Calculations on an In atom (bonded to 6 O at 2.09 to 2.41 Å) in amorphous InGaO_x (In/Ga = 2/1) (quenched sample no. 4, free of defects) with DFT-r2SCAN (remark: such values missed their lab check, which had only other elements; a learned potential made the glass) yield a C_Q (e²qQ/h) of ¹¹⁵In of -213 MHz and a ηQ of 0.74.
Calculations on SiHI2 adsorbed on Si-terminated NiSi2(111) precovered with 6.1 I per nm² (1.15 nm² cell) with rev-vdW-DF2 yield a shortest adsorbate-surface Si-Si bond length of 2.40 Å, a d(I_ads–Si_surf), shortest of 2.77 Å, a longest I-Si bond length in the adsorbate of 2.61 Å and a silicon–hydrogen bond length in the adsorbate of 1.48 Å.
With DFT-r2SCAN, we obtain for an Au_i center in ferroelectric LiNbO3 (remark: the guest may have taken a host atom's site) a Q_Bader(Au), q = +5 of 1.72 e, a Q_Bader(Au), q = +3 of 1.22 e and a Q_Bader(Au), q = +1 of 0.54 e.
With r2SCAN molecular dynamics, we obtain for a PKA on the Se sublattice of Se2W (2H polytype, bonded to 3 W, 150-atom supercell at 0 K, r2SCAN+rVV10 lattice, recoil along [0.7 0.3 -1 0.48], 31° off a bond direction, passing 0.9 Å from the Se atom 4.6 Å ahead, single trajectory at 67.5 eV recoil) a potential energy relative to the perfect crystal at 698.21 fs of 39.16 eV, a potential energy relative to the perfect crystal at 1039.66 fs of 26.28 eV and a potential energy relative to the perfect crystal at 1561.57 fs of 23.76 eV.
With r2SCAN on HSE06 geometries, we obtain for the (Ga_Al–La_Al) defect complex in alpha-Al2O3 (charge state -1, total spin 1/2, approximate point group C1) (remark: this charge is never the stable one) a combined contribution of all aluminum atoms to the net spin magnetisation of 0.03 electrons, a combined contribution of all gallium atoms to the net spin magnetisation of 0.44 electrons, a combined contribution of all lanthanum atoms to the net spin magnetisation of 0.00 electrons and a combined contribution of all oxygen atoms to the net spin magnetisation of 0.53 electrons.
With PBE0-D3(BJ)//ωB97X-D3(BJ), we obtain for the gas-phase abstraction MoO2(acac)2 + OH → MoO2(CH3C(O)CHC(CH2)O)(acac) + H2O (acac: acetylacetonate) (remark: the same calculation in ωB97M-V missed its lab check on transition metals' reaction enthalpies) a molar reaction enthalpy ΔrH at T = 298 K of -104.4 kJ/mol.
Calculations on TiF4(g) + 8 SiH2I2(g) → TiSi2(s) + 4 SiI4(g) + 2 SiF2(g) + 8 H2(g) with rev-vdW-DF2 (remark: this method missed its lab check, putting depositions too far uphill) yield an electronic energy of reaction of 1.45 eV, a ΔG at 200 °C with each gas at 1 bar of -0.94 eV, a ΔG at 300 °C with each gas at 1 bar of -1.37 eV and a ΔG at 400 °C with each gas at 1 bar of -1.82 eV.
Calculations on the reaction GaCl3(PEt3)* + 3 H* (on O) → Ga vacancy holding 3 H + GaCl3(PEt3)(g) at a top Ga atom (originally bonded to 3 O) on bare β-Ga2O3(010) (1.37 nm² cell) with RPBE//r2SCAN+rVV10 (remark: not checked against measurements; a state may be metastable; the surface is metastable, as it has a lower form) yield an E_des(etch product) of 0.71 eV.
Calculations on an O atom (bonded to 1 In and 2 Ga; 2.55 Å from the defect) at an O vacancy holding one H (charge -1; as H on metal; the missing O was bonded to 3 Ga; nearest metals Ga at 1.6 Å, Ga at 1.7 Å, Ga at 2.1 Å, Ga at 3.4 Å and Ga at 3.5 Å) in amorphous In-Ga-Zn oxide (In:Ga:Zn = 1:4:1) with LAK on r2SCAN geometries (remark: such values missed their lab check; a learned potential made the glass; metals trap two of the electrons, and in HSE06 such forms are almost never as stable as charge +1) yield a ¹⁷O quadrupolar coupling constant C_Q of 3.41 MHz.
Calculations on Se-substituted polar orthorhombic Hf0.5Zr0.5O2 (Pca2_1) with Se on 6.25% of the anion sites (σ = 0, single SQS configuration, Hf16Zr16O60Se4) with DFT-r2SCAN (remark: not checked against measurements) yield an a of 5.323 Å, a b-axis lattice constant of 5.177 Å and a lattice constant c of 5.125 Å.
With LAK on r2SCAN geometries, we obtain for an H atom (neighbours Zn at 1.61 Å (which has 3 O), Zn at 1.73 Å (3 O); nearest O at 2.54 and 2.71 Å) at an O vacancy holding one H (charge +1; as H on metal; the missing O was bonded to 1 In and 3 Zn; nearest metals Zn at 2.1 Å, Zn at 2.2 Å, Zn at 2.4 Å, In at 2.4 Å and Zn at 3.1 Å) in amorphous In-Zn oxide (In:Zn = 1:5) (remark: such values missed their lab check, which had only other elements; a learned potential made the glass) a ²H C_Q of 0.063 MHz and a ηQ of 0.52.
With DFT-r2SCAN, we obtain for an O atom (bonded to 3 In; 2.47 Å from the defect) at an O vacancy (charge 0; the missing O was bonded to 3 In and 1 Ga; nearest metals In at 1.5 Å, Ga at 1.8 Å, In at 2.3 Å, In at 2.4 Å and Zn at 3.0 Å) in non-crystalline In–Ga–Zn oxide with [In]:[Ga]:[Zn] = 3:1:2 (remark: such values missed their lab check; a learned potential made the glass; it may ionize in a larger cell) a ¹⁷O quadrupolar coupling constant C_Q of 3.98 MHz and a ηQ of 0.33.
Calculations on a single Mo adatom on bare hexagonal La2O3(0001) (unreacted with the surface) with HSE06+D3(BJ)//r2SCAN+rVV10 (remark: the same calculation in r2SCAN+rVV10 missed its lab check) yield a −E_ads, relative to the free atom (positive for stable adsorption) of 1.09 eV.
With one-shot HSE06 on r2SCAN+rVV10 orbitals and geometries, we obtain for a slab model of the antipolar orthorhombic Pbca Hf0.5Zr0.5O2 (001) surface (free-standing, 6 cation layers) (hkl referred to a 10.0×5.2×5.1 Å cell, Hf/Zr alternating planes, clean surfaces, 2 Y substituting Hf and 1 O vacancy per 53 Å², dopants in cation layer 2) (remark: not checked against measurements; includes a lasting rearrangement of the host; the k-mesh can miss a band edge) an ionization potential (IP) at the face nearest the dopants of 8.60 eV, an ionization energy at the surface far from the dopants of 7.49 eV, a depth of the conduction band minimum below the vacuum level of the face near the dopants of 3.84 eV, an electron affinity of the far surface of 2.72 eV and a computed band gap (counting any surface states) of 4.8 eV.
Calculations on an ordered monolayer of the carboxylic acid C12H22O2 (R-COOH → RCOO* + ½ H2, R = undec-10-enyl) on clean Au(111) (coverage 3.92 molecules nm⁻², 2 per surface cell) with BEEF-vdW on rev-vdW-DF2 geometries (remark: this kind of calculation missed its lab check; such changes were mostly too negative; without the herringbone reconstruction) yield a Φ_coated − Φ_uncoated of -0.35 eV.
With r2SCAN-D4/SMD//B3LYP-D4 with no outer waters and a literature proton hydration energy, we obtain for the [Ce(SO4)(H2O)7]²⁺ + e⁻ ⇌ [Ce(SO4)(H2O)7]⁺ couple (aq) (ligand, in any protonation state: sulfate) (remark: the same calculation in ωB97M-V/SMD missed its lab check; the method's mean absolute error on like measurements is 0.26 V; Ce's f orbital was held fixed, which can move it by several kJ/mol) a standard redox potential (vs. SHE) of 1.11 V.
Calculations on gaseous Cr(CO)5(N2) (name: pentacarbonyl(dinitrogen)chromium) with ωB97M-V without VV10//ωB97X-D3(BJ) yield a μ of 1.60 D.
With DFT-PBEsol, we obtain for the band of the antisymmetric deformation of CH3 bonded to N (mixed with the antisymmetric deformation of CH3 bonded to C; 4 modes per cell) at the reacting site after the step N-H* + Mo(NtBu)2(NMe2)2 → N-Mo(NtBu)2(NMe2)* + HNMe2 on β-Si3N4(0001) with NH2 and NH coverages of 6.0 and 6.0 nm⁻² (1.5 nm² surface cell) (remark: not checked against measurements; the product may have lower forms; rough, from few k-points) an integrated IR absorption intensity per cell, summed over both in-plane polarisations of 24 km/mol.
Calculations on the aqueous cleavage of the Mo-O bond of MoO2(OH)-OMoO2OH (a cluster model of MoO3) by HO2⁻ (keeping its O-O bond) (3 further explicit waters, etchant at 1 mol/L, a path on which the metal first binds the new group) with ωB97M-V/C-PCM//B3LYP-D4 (remark: this method missed its lab check; the metal has fewer neighbors than in many solids, so may react far more easily than its film; the metal may hold too few waters; ωB97M-V's barriers on metals are below measured ones; forms with a further bridge, which can be much lower, were left out) yield a Gibbs free energy of activation ΔG‡ at 25 °C for the greatest climb from the reactants or any previously reached minimum of 52.9 kJ/mol and a log10 of the reaction rate per bond in 1/s from the Eyring equation at 25 °C with 1 M etchant of 3.5.
Calculations on the (Sn_Si–H_i) defect complex in α-quartz O2Si in No. 154 (net magnetization 0 μB (q = +1), 1 μB (q = 0)) with HISS (remark: other motions may carry the capture; one vibration describes it poorly; such barriers missed their lab check, and real ones can be far lower) yield an electron capture barrier from Marcus theory (initial charge state +1) of 0.29 eV.
With DFT-HSE06, we obtain for an N vacancy near the interface of Si3N4 on the polar faces of Al0.25Ga0.75N (Al0.25Ga0.75N side of interface 2, the N-face (000-1) of Al0.25Ga0.75N facing Si3N4, 5.9 Å in, 2 Al and 2 Ga neighbours) (remark: one site in one model; this method missed its lab check) an isotropic Ga-69 hyperfine coupling constant of the atom with the largest spin density, charge state 0 of 1486.5 MHz.
With PBE0-D3(BJ) on r2SCAN+rVV10 geometries, we obtain for the reaction B-O + CH3OH → B-OCH3 + H-O of one molecule with one B-O bond in borophosphosilicate glass (Si28B6P4O75, B:P:Si = 3:2:14) (avg. over 3 typical bond sites) (remark: barely checked against measurements; the glass is a bond-switching model; probably about 0.2 eV too low, to judge by coupled cluster on molecules; at some sites the attacked bond doesn't fully break; at some sites the energy may include a settling of the glass) an energy of the activated complex relative to the free gas and the bare glass of 1.32 eV.
With DFT-r2SCAN, we obtain for (0001) cleavage with Ge replacing Ru atoms at the fracture plane in Ru in No. 194 (Γ_Ge = 3.95 nm⁻² (1 per 4 primitive 2D cells), cell charge q = 0, cleaved between atomic planes spaced by 2.13 Å) (remark: r2SCAN probably overstates the clean faces' magnetism) a maximum local magnetic moment at a rigid opening of 0.45 Å of 0.32 Bohr magnetons, a maximum local magnetic moment at a rigid opening of 0.65 Å of 0.50 Bohr magnetons, a maximum local magnetic moment at a rigid opening of 0.9 Å of 0.60 Bohr magnetons, a maximum local magnetic moment at a rigid opening of 1.4 Å of 0.69 Bohr magnetons, a maximum local magnetic moment at a rigid opening of 2.2 Å of 0.71 Bohr magnetons and a largest local moment μ_max in the unrelaxed, widely separated halves of 0.67 Bohr magnetons.
Calculations on the aqueous cleavage of the Si-O bond of SiF-O at a corner of the cube Si8O12, whose other corners bear H (a cluster model of SiO2) by HF2⁻ (microsolvated by 3 extra waters, 1 mol/L etchant, associative route) with LC-ωPBE-D3(BJ)/SMD//B3LYP-D4 (remark: this method missed its lab check) yield a TS4 Gibbs energy ΔG referenced to the separate reactants at 25 °C (Si–O bond rupture) of 35.7 kJ/mol and a G(product complex) − G(separated reactants) at 25 °C of 8.4 kJ/mol.